Calculated properties

DFT-LDA predicts that ordered AlAs0.5Sb0.5 [P3m1] (remark: without LO-TO splitting) has a highest zone-center phonon of 362 cm-1.